Simulation summary

Formula	Symmetry	System	Method	Remark	Result
ScZnGaO4	Imma	-	PET-OMat-S (machine-learned potential)	-	lowest optical phonon frequency at Γ (imaginary shown as negative) 103.9 cm⁻¹; κl,avg (300 K) 10.17 W/m·K; κl,avg (300 K, no isotope scattering) 10.26 W/m·K
ZrSi3C4	P-4m2	-	HSE	-	calculated energy gap 1.34 eV
PbSnSSe	P2/m	-	r²SCAN	-	mean atomic volume 27.0 Å^3/atom
Mn2AsPSe8	P-1	-	r²SCAN+SOC	-	N(E) within ~0.4 eV of EF 0.284 states/eV per atom; maximum spin magnetic moment on a single atom 3.101 μ_B; max. abs. orbital moment on a single atom 0.023 μ_B
Ta2Zr5	I4/mmm	-	HISS	without LO-TO splitting	highest phonon wavenumber at q = 0 (without LO–TO splitting) 179 cm⁻¹
MgNbGa2	P4/mmm	-	LDA	-	N(E) within ~0.2 eV of EF 0.520 states/eV per atom; average Fermi velocity 5.451 10⁵ m/s; GH 59.57 GPa; VRH Young's modulus 153.1 GPa; C11 165.1 GPa; C12 85.05 GPa
CdPb2S3	Immm	-	MACE-MPA-0 (machine-learned potential)	without LO-TO splitting	highest phonon wavenumber at q = 0 (without LO–TO splitting) 217 cm⁻¹
Na2CaZnF6	Fm-3m	-	BEEF-vdW	-	electron effective mass m* 0.58 m_e
B5N2P2Sb	R3m	-	N12	doubtful: it relaxed to a cell whose proportions differ from the given one's by over 8%	E_f 0.14 eV per atom
NaBeP	P4/nmm	-	HSE	-	lowest optical phonon frequency at Γ (imaginary shown as negative) 154.6 cm⁻¹
HfZr2S6	C2/m	-	SCAN+rVV10	-	electron effective mass m* 0.60 m_e
MoMn2Si	Fm-3m	-	PET-OMAD-S (machine-learned potential)	without LO-TO splitting	highest phonon wavenumber at q = 0 (without LO–TO splitting) 330 cm⁻¹
magnesium fluorozirconate	R-3	-	GGA-PBEsol	-	lowest optical phonon frequency at Γ (imaginary shown as negative) 25.82 cm⁻¹
CaNbVO6	Cm	-	PET-OMat-S+D3(BJ) (machine-learned potential)	-	GH 47.74 GPa; VRH Young's modulus 122.8 GPa; maximum zone-centre vibrational frequency of the computational cell 865.0 cm⁻¹; ν_VRH 0.285; longitudinal sound speed in the polycrystalline material 6.375 km s⁻¹; transverse acoustic velocity vT in polycrystalline form 3.493 km s⁻¹
KLiSnS2	C2/m	under an applied pressure of 1 GPa	PET-MAD-S 1.6+D3(BJ) (machine-learned potential)	without LO-TO splitting	highest phonon wavenumber at q = 0 (without LO–TO splitting) 478 cm⁻¹
Na2LaO6I	R-3	-1% biaxial strain in the (11-20) plane	r²SCAN	-	static dielectric constant 14.4
K2SnSTe2	P3m1	-	r²SCAN	without LO-TO splitting	highest phonon wavenumber at q = 0 (without LO–TO splitting) 222 cm⁻¹
RaSnF6	R-3	at 12 GPa	r²SCAN+D3(BJ)	-	calculated smallest valence-to-conduction band gap at the same k-point 6.517 eV
Ti2Au3	P4/nmm	-	MACE-MPA-0 (machine-learned potential)	-	C44 76.69 GPa; ν_VRH 0.338
MgHg6Te7	R3m	uniaxial [0001] strain of -1.6%	r²SCAN	-	mean atomic volume 35.0 Å^3/atom
Zr2Se	P-3m1	at the lattice parameters of Zr2S	r²SCAN	-	mean nearest-neighbour (NN) spacing 2.652 Å; mean bond length between the Se site and its 6 nearest neighbours 2.652 Å
CsYCdI6	P312	-	vdW-DF3-opt2	doubtful: it relaxed to a cell whose proportions differ from the given one's by over 8%	lowest optical phonon frequency at Γ (imaginary shown as negative) 14.44 cm⁻¹
Al7Sb	P-6m2	-	MACE-MPA-0 (machine-learned potential)	-	B0 67 GPa
TiNbSn2As2	P4mm	-	r²SCAN	-	lowest optical phonon frequency at Γ (imaginary shown as negative) 45.48 cm⁻¹